DFT results

At the RPBE + transition-state theory with a kT/h prefactor level, a Si dangling bond (backed by two O and one Si) near the interface of SiO2 on Si(110) (1.4 Å into the amorphous SiO2 from interface 1, total charge 0, reaction: Si• + HCl → Si-Cl + H) (remark: one path at one site in one model; not checked against measurements) shows a common logarithm of the forward rate coefficient in s⁻¹, with zero-point correction, at 125 °C of 8.3, a common logarithm of the forward rate coefficient in s⁻¹, with zero-point correction, at 400 °C of 10.4, a log10 of the ZPE-corrected reverse rate constant in s⁻¹ at 125 °C of 8.0 and a log10 of the ZPE-corrected reverse rate constant in s⁻¹ at 400 °C of 10.3.

At the HSE06 + transition-state theory with a kT/h prefactor level, a regular Si-O bond near the interface of SiO2 on the polar faces of 4H-SiC (0.1 Å into the amorphous SiO2 from interface 1, the Si face, (0001), of 4H-SiC against SiO2, total charge 0, reaction: Si-O + H2 → Si-H + H-O) (remark: one path at one site in one model; the reactants have a lower arrangement; not checked against measurements) shows a common logarithm of the forward rate coefficient in s⁻¹, with zero-point correction, at 125 °C of -2.3 and a common logarithm of the forward rate coefficient in s⁻¹, with zero-point correction, at 400 °C of 4.1.

At the HSE06 + transition-state theory with a kT/h prefactor level, a Si dangling bond (backed by two Si and one Ge, a model of the Pb1 centre) near the interface of SiO2 on Si0.75Ge0.25(001) strained to Si (1.0 Å into the Si0.75Ge0.25 from interface 1, total charge 0, reaction: Si• + H2O → Si-OH + H) (remark: one path at one site in one model; the released atom ends up bonded, not free; not checked against measurements) shows a common logarithm of the forward rate coefficient in s⁻¹, with zero-point correction, at 125 °C of -10.6, a common logarithm of the forward rate coefficient in s⁻¹, with zero-point correction, at 400 °C of -0.8, a log10 of the ZPE-corrected reverse rate constant in s⁻¹ at 125 °C of -10.4 and a log10 of the ZPE-corrected reverse rate constant in s⁻¹ at 400 °C of -0.7.